{"compound": "amorphous SiO₂ with 4.1 OH/nm²", "system": "reaction O-H* + Ru(cymene)(chd) → O-Ru(cymene)(chd·H)* (Ru(cymene)(chd) = (1,3-cyclohexadiene)(p-cymene)ruthenium) at a full inhibitor layer of acetic acid (bound by AcOH + OH* → C2H3O2* + H2O; 3.4 per nm²), cell footprint 1.45 nm², gas pressure set to 10 Pa", "method": "transition-state theory on HSE06-D3(BJ)//r2SCAN+rVV10", "remark": "not checked against measurements; a spectator ligand has slipped on or left its metal; no saddle was found; one patch of a glass that a learned potential made; the product can fall back, so it assumes a further step that takes 1 s; the products lie above the transition state; the slab has a lower form; with estimated vibrations", "log10 of the net rate per site in s⁻¹, ignoring competing reactions (150 °C)": -33.2, "log10 of the net rate per site in s⁻¹, ignoring competing reactions (250 °C)": -30.0, "log10 of the net rate per site in s⁻¹, ignoring competing reactions (350 °C)": -27.8}
{"compound": "clean W(110)", "system": "reaction [C2H3O2]* + Mo(C6H6)2 → [C2H3O2]Mo(C6H6)* + C6H6 at a full inhibitor layer of acetic acid (bound by AcOH → C2H3O2* + ½ H2; 7.4 per nm²), less one molecule per cell,, cell footprint 1.48 nm², gas pressure set to 10 Pa", "method": "transition-state theory on optB88-vdW//r2SCAN+rVV10", "remark": "not checked against measurements; a lower path may exist; a structure isn't fully relaxed; from a constrained structure, not a true saddle; the top may be a constrained point on the way into the layer; the true top may be higher; with estimated vibrations", "log10 of the net rate per site in s⁻¹, ignoring competing reactions (150 °C)": -29.7, "log10 of the net rate per site in s⁻¹, ignoring competing reactions (250 °C)": -24.2, "log10 of the net rate per site in s⁻¹, ignoring competing reactions (350 °C)": -20.3}
{"compound": "clean C54-TiSi₂(001)", "system": "reaction SiMe2(NMe2)2 → C6H17N2Si* + H* (by C-H scission; SiMe2(NMe2)2 = bis(dimethylamino)dimethylsilane), cell footprint 1.57 nm², gas pressure set to 10 Pa", "method": "transition-state theory on rev-vdW-DF2//r2SCAN+rVV10", "remark": "this method missed its lab check on sticking probabilities; assumes that the H is carried off; other bonds change too; the slab has a lower form", "log10 of the net rate per site in s⁻¹, ignoring competing reactions (150 °C)": 1.4, "log10 of the net rate per site in s⁻¹, ignoring competing reactions (250 °C)": 0.4, "log10 of the net rate per site in s⁻¹, ignoring competing reactions (350 °C)": -0.2, "log10 of the net rate per site in s⁻¹, ignoring competing reactions (450 °C)": -0.6}
{"compound": "clean TiN(100) surface", "system": "reaction Ru(tmm)(CO)3 → Ru(tmm)(CO)2* + CO* (Ru(tmm)(CO)3 = tricarbonyl(trimethylenemethane)ruthenium) at a full inhibitor layer of HCOOH (bound by HCOOH → CHO2* + ½ H2; 5.6 per nm²), cell footprint 1.78 nm², gas pressure set to 10 Pa", "method": "transition-state theory on r2SCAN+rVV10", "remark": "not checked against measurements; a product has no bond to the surface, and might desorb; no saddle was found; the product can fall back, so it assumes a further step that takes 1 s; the products lie above the transition state; with estimated vibrations", "log10 of the net rate per site in s⁻¹, ignoring competing reactions (150 °C)": -28.4, "log10 of the net rate per site in s⁻¹, ignoring competing reactions (250 °C)": -25.6, "log10 of the net rate per site in s⁻¹, ignoring competing reactions (350 °C)": -23.6}
{"compound": "amorphous Al₂O₃ with 7.2 OH/nm²", "system": "reaction O-H* + AlMe2(OiPr) → O-AlMe2* + iPrOH (AlMe2(OiPr) = isopropoxodimethylaluminium) at a full inhibitor layer of (dimethylamino)trimethylsilane (bound by SiMe3(NMe2) + H* → SiC3H9* + C2H7N; 2.7 per nm²), less one molecule per cell,, cell footprint 1.11 nm², gas pressure set to 10 Pa", "method": "transition-state theory on r2SCAN+rVV10", "remark": "not checked against measurements; one patch of a glass that a learned potential made; the slab has a lower form; with estimated vibrations", "log10 of the net rate per site in s⁻¹, ignoring competing reactions (150 °C)": 4.4, "log10 of the net rate per site in s⁻¹, ignoring competing reactions (250 °C)": 4.3, "log10 of the net rate per site in s⁻¹, ignoring competing reactions (350 °C)": 4.3}
{"compound": "H-terminated Si(110) (one H per top-layer Si atom)", "system": "reaction Si-H* + SiH4 → Si-SiH3* + H2, cell footprint 1.25 nm², gas pressure set to 10 Pa", "method": "transition-state theory on HSE06-D3(BJ)//r2SCAN+rVV10", "remark": "r2SCAN+rVV10 missed its lab check on sticking probabilities; a lower path may exist", "log10 of the net rate per site in s⁻¹, ignoring competing reactions (150 °C)": -25.3, "log10 of the net rate per site in s⁻¹, ignoring competing reactions (250 °C)": -20.0, "log10 of the net rate per site in s⁻¹, ignoring competing reactions (350 °C)": -16.3, "log10 of the net rate per site in s⁻¹, ignoring competing reactions (450 °C)": -13.7}
{"compound": "amorphous HfO₂ with 6.7 OH/nm²", "system": "reaction O-H* + Hf(NMe2)4 → O-Hf(NMe2)3* + HNMe2 (Hf(NMe2)4 = tetrakis(dimethylamido)hafnium) at a full inhibitor layer of benzenethiol (bound by PhSH + OH* → C6H5S* + H2O; 4.2 per nm²), less one molecule per cell,, cell footprint 1.19 nm², gas pressure set to 10 Pa", "method": "transition-state theory on optB88-vdW//r2SCAN+rVV10", "remark": "not checked against measurements; a surface atom is drawn up, over an unknown barrier; from a constrained structure, not a true saddle; one patch of a glass that a learned potential made; the separated products may be too high; with estimated vibrations", "log10 of the net rate per site in s⁻¹, ignoring competing reactions (150 °C)": -11.0, "log10 of the net rate per site in s⁻¹, ignoring competing reactions (250 °C)": -10.0, "log10 of the net rate per site in s⁻¹, ignoring competing reactions (350 °C)": -9.2}
{"compound": "bare Ru(0001)", "system": "reaction benzotriazole → C6H5N3* (with its ring open), 1.01 nm² cell, gas at 10 Pa", "method": "transition-state theory on rev-vdW-DF2//r2SCAN+rVV10", "remark": "this method missed its lab check on sticking probabilities", "log10 of the net rate per site in s⁻¹, ignoring competing reactions (150 °C)": 4.4, "log10 of the net rate per site in s⁻¹, ignoring competing reactions (250 °C)": 4.3, "log10 of the net rate per site in s⁻¹, ignoring competing reactions (350 °C)": 4.3, "log10 of the net rate per site in s⁻¹, ignoring competing reactions (450 °C)": 4.3}